r²SCAN predicts that Lu4OS3Te3 (space group No. 5) has a mean electron effective mass of 0.25 m_e.
r2SCAN+D4 gives BiLaO2Te (space group No. 107) a mean electron effective mass of 0.21 m_e.
HISS predicts that a nanosheet of ordered In0.5Ga0.5S0.5Se0.5 (space group No. 156) (1 layer thick) has a mean electron effective mass of 0.21 m_e.
GGA-PBEsol predicts that CdPb2S3 (space group No. 71) (remark: doubtful) has a mean electron effective mass of 0.19 m_e.
GGA-PBEsol gives Ac2Cd2AsPO2 (space group Imma) a mean electron effective mass of 0.20 m_e.
optB88-vdW predicts that a nanosheet of HfS2 (hafnium disulfide) (space group No. 166) (3-layer) has a mean electron effective mass of 0.40 m_e.
TASK gives ordered In0.8Al0.2N (space group No. 119) a mean electron effective mass of 0.11 m_e.
r²SCAN gives a nanosheet of CrISe (space group No. 11) (1 layer thick) a mean electron effective mass of 0.55 m_e.